Calculated properties

[PBEsol on r²SCAN geometries] TiB2 (P6/mmm), Hf migration by the vacancy mechanism, on Ti's site, paired with a vacancy of Ti (remark: not checked against measurements; may not be converged with the cell's size): binding energy of the solute–vacancy pair (positive values mean binding) = 0.04 eV
[PBEsol on r²SCAN geometries] TiAlN2 (I4_1/amd), gallium diffusion via vacancies, alloy with ordered site occupancy, diffusing atom at a N lattice site, forming a pair with a missing N atom (remark: not checked against measurements): binding energy of the solute–vacancy pair (positive values mean binding) = 0.78 eV
[optB86b-vdW on r²SCAN geometries] TiN (Fm-3m), calcium diffusion via vacancies, replacing titanium, with a titanium-site vacancy as its partner (remark: not checked against measurements): binding energy of the solute–vacancy pair (positive values mean binding) = 0.02 eV
[PBEsol on r²SCAN geometries] WSi2 (I4/mmm), iridium diffusion via vacancies, replacing tungsten, with a tungsten-site vacancy as its partner (remark: not checked against measurements; may not be converged with the cell's size): binding energy of the solute–vacancy pair (positive values mean binding) = 0.30 eV
[RPBE on r²SCAN geometries] TiAl3 (I4/mmm), cadmium diffusion via vacancies, replacing aluminum, with an aluminum-site vacancy as its partner (remark: not checked against measurements; the host rearranges differently round the pair and the lone vacancy; in the lowest pair an atom of Ti has filled the Al vacancy and left its own site empty): binding energy of the solute–vacancy pair (positive values mean binding) = 0.19 eV
[RPBE on r²SCAN geometries] NbB2 (P6/mmm), yttrium diffusion via vacancies, replacing niobium, with a niobium-site vacancy as its partner (remark: not checked against measurements): binding energy of the solute–vacancy pair (positive values mean binding) = 0.03 eV
[PBEsol on r²SCAN geometries] Ni2Si (Pnma), tin diffusion via vacancies, replacing nickel, paired with a nickel vacancy, b the shortest and c the longest axis (remark: not checked against measurements): binding energy of the solute–vacancy pair (positive values mean binding) = 0.54 eV
[RPBE on r²SCAN geometries] IrO2 (P4_2/mnm), tin diffusion via vacancies, replacing iridium, with an iridium-site vacancy as its partner (remark: not checked against measurements; a structure wasn't relaxed in its final electronic state): binding energy of the solute–vacancy pair (positive values mean binding) = 0.02 eV
[RPBE on r²SCAN geometries] Ti2AlC (P6_3/mmc), vanadium diffusion via vacancies, from substitutional V on the Al sublattice plus an Al vacancy, the most stable pair having V on an Ti site (remark: not checked against measurements; the host rearranges differently round the pair and the lone vacancy): binding energy of the solute–vacancy pair (positive values mean binding) = 0.27 eV
[r2SCAN meta-GGA] Ta2AlC (P6_3/mmc), osmium diffusion via vacancies, replacing aluminum, with an aluminum-site vacancy as its partner (remark: not checked against measurements; the host rearranges differently round the pair and the lone vacancy): binding energy of the solute–vacancy pair (positive values mean binding) = 0.12 eV
[optB86b-vdW on r²SCAN geometries] Ni3Si (Pm-3m), La migration by the vacancy mechanism, on Ni's site, paired with a vacancy of Ni (remark: not checked against measurements; the host rearranges differently round the pair and the lone vacancy; in the lowest pair an atom of Si has filled the Ni vacancy and left its own site empty): binding energy of the solute–vacancy pair (positive values mean binding) = 2.17 eV
[PBEsol on r²SCAN geometries] VN (P-6m2), germanium diffusion via vacancies, replacing vanadium, with a vanadium-site vacancy as its partner (remark: not checked against measurements; a structure wasn't relaxed in its final electronic state): binding energy of the solute–vacancy pair (positive values mean binding) = 0.37 eV
[optB86b-vdW on r²SCAN geometries] ZrN (Fm-3m), Ca migration by the vacancy mechanism, on Zr's site, paired with a vacancy of Zr (remark: not checked against measurements): binding energy of the solute–vacancy pair (positive values mean binding) = 0.03 eV
[r2SCAN meta-GGA] HfB2 (P6/mmm), rhodium diffusion via vacancies, replacing hafnium, with a hafnium-site vacancy as its partner (remark: not checked against measurements; may not be converged with the cell's size): binding energy of the solute–vacancy pair (positive values mean binding) = 0.39 eV
[RPBE on r²SCAN geometries] TaSi2 (P6_222), osmium diffusion via vacancies, replacing tantalum, with a tantalum-site vacancy as its partner (remark: not checked against measurements): binding energy of the solute–vacancy pair (positive values mean binding) = 0.37 eV
[r2SCAN meta-GGA] NbSi2 (P6_222), rhenium diffusion via vacancies, replacing niobium, with a niobium-site vacancy as its partner (remark: not checked against measurements): binding energy of the solute–vacancy pair (positive values mean binding) = 0.40 eV
[optB86b-vdW on r²SCAN geometries] RuTi (Pm-3m), zirconium diffusion via vacancies, starting from Zr_Ru + V_Ru, lowest-energy pair with Zr moved to the Ti site (remark: not checked against measurements; a structure wasn't relaxed in its final electronic state; may not be converged with the cell's size; the host rearranges differently round the pair and the lone vacancy): binding energy of the solute–vacancy pair (positive values mean binding) = 0.46 eV
[PBEsol on r²SCAN geometries] Pd2Si (P-62m), indium diffusion via vacancies, replacing palladium, with a palladium-site vacancy as its partner (remark: not checked against measurements; the host rearranges differently round the pair and the lone vacancy): binding energy of the solute–vacancy pair (positive values mean binding) = 0.17 eV
[r2SCAN meta-GGA] TiSi (Pnma), potassium diffusion via vacancies, Si-site substitution plus Si vacancy, b < c < a cell convention (remark: not checked against measurements; the host rearranges differently round the pair and the lone vacancy; in the lowest pair an atom of Ti has filled the Si vacancy and left its own site empty): binding energy of the solute–vacancy pair (positive values mean binding) = 1.62 eV